barium palladium nickel oxide BaPdNiO4 (No. 74), La_{Ba} defect, substituted fraction x = 1/4; DFT (r2SCAN) (remark: doubtful: the moment doesn't fit the electron count, so bands are partly filled on this k-mesh); total magnetic moment per cell 8.556 μB; maximum site-projected spin moment 1.639 μB
vanadium telluride V2Te9 (No. 15), F_{i}^{×} defect, 44-atom supercell; AK13 (remark: doubtful: the cells may be in different spin or electronic states, so their differences needn't come from the stated change); total magnetic moment per cell 7 μB; maximum site-projected spin moment 2.006 μB
Rb2O (R-3m), neutral Rb vacancy (site 2 of 2), 24-atom cell; DFT (r2SCAN); total magnetic moment per cell 1 μB; maximum site-projected spin moment 0.161 μB
LiMgFeO3 (C2), Sn substituting for Fe, 1 in 8; r2SCAN-L; total magnetic moment per cell 4.009 μB; maximum site-projected spin moment 3.892 μB
LiCu2TaSe4 (P-42m), W substituting for Ta, 1 in 4; DFT (LDA); total magnetic moment per cell 0.959 μB; maximum site-projected spin moment 0.430 μB
Hf2TiS5Se, neutral S vacancy (site 3 of 5) in a sheet, 27-atom cell; DFT (PBEsol) (remark: doubtful: the moment doesn't fit the electron count, so bands are partly filled on this k-mesh); total magnetic moment per cell 1 μB; maximum site-projected spin moment 0.222 μB
K2NiF4-type Ca2SiO4 (No. 139), W_{Ca} defect, substituted fraction x = 1/10; DFT (r2SCAN); total magnetic moment per cell 2 μB
ordered In0.75Ga0.25P0.375As0.625 (No. 1), Ga_{P}^{×} defect (next to 2 Ga and 2 In), 32-atom supercell; hybrid DFT (HSE06) (remark: doubtful); total magnetic moment per cell 0.500 μB; maximum site-projected spin moment 0.076 μB
AgNi2AsO6 (R3), neutral As interstitial, 40-atom cell; HISS; total magnetic moment per cell 13 μB; maximum site-projected spin moment 1.762 μB
copper iodide CuI, Va_{I}^{×} defect in a sheet, 36-atom supercell; r2SCAN+D3(BJ)-ATM; total magnetic moment per cell 1 μB; maximum site-projected spin moment 0.111 μB
Rb2N3I (No. 127), Ge_{N} defect (5-fold site), substituted fraction x = 1/12; WC; total magnetic moment per cell 1 μB; maximum site-projected spin moment 0.489 μB
ordered Cs0.5Rb0.5NaSe (No. 99), Va_{Rb}^{×} defect, 24-atom supercell; DFT (r2SCAN); total magnetic moment per cell 0.997 μB; maximum site-projected spin moment 0.190 μB
barium scandium bismuth oxide Ba2ScBiO6 (No. 148), Li_{i}^{×} defect, 30-atom supercell; DFT (r2SCAN) (remark: doubtful); total magnetic moment per cell 0.935 μB
CaP2O4H4 (No. 15), N_{O} defect (2-fold site), substituted fraction x = 1/16; r2SCAN+D3(BJ); total magnetic moment per cell 1 μB; maximum site-projected spin moment 0.554 μB
Mn-Fe-Al compound MnFe2Al (No. 139), vanadium-on-iron substitution, substituted fraction x = 1/16; DFT (PBEsol) (remark: doubtful: the moment doesn't fit the electron count, so bands are partly filled on this k-mesh); total magnetic moment per cell 1.865 μB; maximum site-projected spin moment 2.154 μB
Zn3Al2Zr3N8 (Cm), C substituting for N (site 5 of 6), 1 in 16; DFT (PBEsol) (remark: doubtful); total magnetic moment per cell 0.333 μB; maximum site-projected spin moment 0.118 μB
ordered Ga0.875Al0.125P0.75As0.25 (No. 35), Va_{P}^{×} defect (site 3 of 3), 32-atom supercell; DFT (PBEsol) (remark: doubtful); total magnetic moment per cell 0.333 μB; maximum site-projected spin moment 0.038 μB
GaIn2Se2S (No. 156), Br_{Se} defect (site 2 of 4), substituted fraction x = 1/16; rVV10 (remark: doubtful); total magnetic moment per cell 0.333 μB; maximum site-projected spin moment 0.043 μB
2H-MoS2 (No. 194), La_{Mo} defect, substituted fraction x = 1/8; vdW-DF-C09 (remark: doubtful); total magnetic moment per cell 0.480 μB; maximum site-projected spin moment 0.059 μB
ordered Mg0.4Cd0.6Se (No. 8), As_{Se} defect (site 1 of 5), substituted fraction x = 1/15; DFT (r2SCAN); total magnetic moment per cell 1 μB; maximum site-projected spin moment 0.354 μB
RbSO4F (No. 2), P_{S} defect, with 25% phosphorus; r2SCAN+D3(BJ)-ATM; total magnetic moment per cell 1 μB; maximum site-projected spin moment 0.362 μB
Ag2SO3 (No. 14), Bi_{S} defect, substituted fraction x = 1/8; r2SCAN+rVV10; total magnetic moment per cell 0.993 μB; maximum site-projected spin moment 0.150 μB
barium strontium silicide BaSrSi (No. 216), Va_{Si}^{×} defect, 24-atom supercell; DFT (r2SCAN); total magnetic moment per cell 2 μB; maximum site-projected spin moment 0.042 μB
barium strontium titanium oxide Ba2SrTi3O9 (No. 35), Va_{O}^{×} defect (site 4 of 4), 30-atom supercell; TASK; total magnetic moment per cell 2 μB; maximum site-projected spin moment 0.344 μB